First-principles data

## F⁻ attack on a WO2(OH)-OWO2OH cluster representing WO3 with W–O bond rupture in aqueous medium, with 3 extra explicit water molecules and 1 M etchant, route where the new group first attaches to the metal
r2SCAN-D4/SMD//B3LYP-D4 results
remark: this method missed its lab check; includes the metal's uptake of water; the metal may hold too few waters; forms with a further bridge, which can be much lower, were left out
Gibbs energy of the product complex relative to the separated reactants (25 °C): -54.8 kJ/mol

## a 4-layer stack of MoS2 in AbA CaC AbA BaB stacking, sites lettered from the bottom, anions in capitals
HSE06 on r2SCAN+rVV10 geometries results
remark: not checked against measurements
calculated band gap: 1.53 eV

## V_O defect in amorphous InGaZnO4, 168-atom model no. 4, E_F = E_CBM, chemical potential from ½O2
DD-PBE0 results
remark: a learned potential made the glass; not checked against measurements
formation energy at the most stable site (charge +2): 3.09 eV
formation energy at the most stable site (charge 0): 2.79 eV

## Br loss from SiFBr2⁺ to give SiFBr⁺ in the gas phase
ωB97M-V//ωB97X-D3(BJ) results
remark: not checked against measurements
dissociation energy at 0 K: 3.91 eV

## InGaZnO4 (R3m) with Hf on 25% of the In sites (3.1×10²¹ cm⁻³), crystal with Ga and Zn in separate layers, periodic array of neutral dopants, at the undoped r2SCAN lattice, no spin-orbit coupling
HSE06 on r2SCAN geometries results
remark: not checked against measurements
band velocity relative to the undoped band's (corrected for the array's band folding, at the Fermi surface): 0.98
spectral weight kept by the unfolded band (at the Fermi surface): 92 %
share of the band on Hf (at the Fermi surface): 3.7 %
share of the band on the replaced atom before doping (at the Fermi surface): 5.7 %

## slab model of the monoclinic HfO2 (-111) surface (P21/c, free-standing, 5 cation layers), after adsorption of 6 H2O per 44 Å² on each of the two surfaces
r2SCAN+rVV10 results
remark: not checked against measurements
spacing between cation layers 1 and 2 (counted from the surface, mean of both faces): 3.131 Å
spacing between cation layers 2 and 3 (counted from the surface, mean of both faces): 3.139 Å

## HfO2 in the tetragonal P42/nmc structure with V replacing 6.25% of the cations and N replacing 3.12% of the anions, unstressed, disorder represented by a single Hf30V2O62N2 quasirandom cell
LDA results
remark: not checked against measurements; the tetragonal cell is distorted, and is tetragonal only on average
mean optical permittivity: 5.45

## antipolar orthorhombic (Pbca) ZrO2 with Cr on 12.5% of the cation sites and compensating vacancies on 3.12% of the O sites, stress-free, one quasi-random Zr28Cr4O62 cell
r2SCAN+rVV10 results
remark: not checked against measurements
shortest edge of the pseudocubic cell: 5.026 Å
middle edge of the pseudocubic cell: 5.047 Å
longest edge of the pseudocubic cell: 5.208 Å

## ZrSi2 (Cmcm), randomly placed Zr vacancies, 5.9 per 100 lattice sites, or 18% of the Zr sites
GGA-PBEsol results
root-mean-square displacement of the atoms from their lattice sites: 0.17 Å
largest principal strain against the perfect crystal at equal volume (in any cell, uncertain by up to 2 points): 1.1 %

## hexagonal Al0.75Sc0.25N (layered, basal planes fixed flat) with 18.8% Mg cation-site occupancy and a compensating N-site vacancy fraction of 6.25%, unstressed, disorder represented by a single Al27Sc12Mg9N45 quasirandom cell
r²SCAN results
remark: not checked against measurements
energy relative to the wurtzite phase: -3.9 meV per formula unit

## amorphous Al2O3 with 7.2 OH per nm², reaction Ti(NMe2)4 → TiC8H24N4(H)* (in which the surface's O-H bond parts, with what it took from the surface in brackets; Ti(NMe2)4 = tetrakis(dimethylamido)titanium), 1.11 nm² cell
ωB97M-V//r2SCAN+rVV10 results
remark: not checked against measurements; one patch of a glass that a learned potential made; the slab has a lower form
reaction energy (from the separated reactants to the adsorbed products): -2.18 eV

## non-crystalline In–Ga–Zn oxide with [In]:[Ga]:[Zn] = 10:1:1, O atom (bonded to 2 In and 2 Ga; 3.54 Å from the defect) at interstitial H (charge -1; as a hydroxyl; nearest metals In at 2.6 Å, In at 2.7 Å, In at 2.7 Å, In at 2.8 Å and In at 2.9 Å)
LAK on r2SCAN geometries results
remark: such values missed their lab check; a learned potential made the glass; it may ionize in a larger cell; metals trap two of the electrons, and in HSE06 such forms are almost never as stable as charge +1
quadrupole coupling C_Q of ¹⁷O: 1.64 MHz